| Compound | Space group | Case | Method | Remark | Surface energy [J m-2] |
|---|---|---|---|---|---|
| GaAl₂PAs₂ (0 1 0) | Imm2 | thickness t = 12.0 Å | SCAN | doubtful: it includes the strain energy of another functional's geometry | 0.90 |
| zinc blende aluminum arsenide (1 1 0) | F-43m | thickness t = 22.3 Å | PET-OMat-S (machine-learned potential) | - | 0.71 |
| orthorhombic CsPbBr3 | Pnma | (010) surface, 4.5 Å film | DFT-PBEsol | - | 0.13 |
| β-gallium oxide (1 0 0) | C2/m | thickness t = 6.0 Å | DFT-PBEsol | - | 0.56 |
| B2 CoAl | Pm-3m | (110) surface, 8.1 Å film | DFT-PBE | - | 2.17 |
| SnGeSb2Te5 | Cm | (010) surface, 9.3 Å film | vdW-DF-cx | doubtful: it includes the strain energy of another functional's geometry | 0.37 |
| C40 tantalum disilicide (0001) | P6₄22 | thickness t = 6.6 Å | DFT-PBE | doubtful: it includes the strain energy of another functional's geometry | 2.30 |
| Ge₃SSeTe (0 1 0) | Cm | thickness t = 10.0 Å | DFT-PBE | - | 0.21 |
| ordered Ta₀.₅Nb₀.₅P (1 1 0) | Pmm2 | thickness t = 10.5 Å | DFT-PBEsol | - | 2.60 |
| ordered TiSi₀.₅Ge₀.₅ (1 0 0) | C2/m | thickness t = 4.3 Å | DFT-PBE | doubtful: it includes the strain energy of another functional's geometry | 0.89 |
| manganese rhodium phosphide (MnRhP₄) | P2/m | (1 1 0) facet, thickness t = 9.7 Å | DFT-r2SCAN | doubtful | 1.11 |
| intermetallic CuSn₄ (0 1 0) | Ccce | thickness t = 18.1 Å | PET-OMAD-S (machine-learned potential) | - | 0.36 |
| ordered Sc₀.₅In₀.₅N (11-20) | R-3m | thickness t = 9.8 Å | DFT-PBEsol | - | 2.16 |
| intermetallic PtCu₅ (1 0 0) | C2/m | thickness t = 15.7 Å | MACE-MPA-0 (machine-learned potential) | - | 1.45 |
| TiGeO₄ (0 1 0) | Cmmm | thickness t = 9.6 Å | MACE-MPA-0 (machine-learned potential) | - | 0.94 |
| lanthanum ruthenium phosphide (LaRu₂P₂) | I4/mmm | (1 0 1) facet, thickness t = 3.8 Å | DFT-r2SCAN | doubtful: it includes the strain energy of another functional's geometry | 1.63 |
| intermetallic ZnIn₂ (1 0 1) | I4/mcm | thickness t = 10.9 Å | PET-OMat-S (machine-learned potential) | - | 0.39 |
| ordered PtGe₀.₅Si₀.₅ (0 1 0) | Pmc2₁ | thickness t = 18.1 Å | WC | doubtful: it includes the strain energy of another functional's geometry | 1.90 |
| alpha-zirconium monosilicide (0 1 0) | - | thickness t = 9.4 Å | PET-OMAD-S (machine-learned potential) | - | 1.97 |
| NiAs-type lanthanum monoiodide (11-20) | - | thickness t = 9.9 Å | DFT-PBEsol | doubtful: it includes the strain energy of another functional's geometry | 0.74 |
| ordered LiCl₀.₅Br₀.₅ (11-20) | P3m1 | thickness t = 4.0 Å | DFT-PBEsol | - | 0.18 |
| w-BN | P63mc | (10-10) surface, 4.4 Å film | DFT (LDA) | doubtful: it includes the strain energy of another functional's geometry | 0.47 |
| ordered Cd₀.₅Hg₀.₅S (11-20) | R3m | thickness t = 6.3 Å | PET-OMat-S (machine-learned potential) | - | 0.29 |
| molybdenum mononitride (MoN) | P6₃/mmc | (11-20) facet, thickness t = 4.3 Å | AM05 | doubtful: it includes the strain energy of another functional's geometry | 2.70 |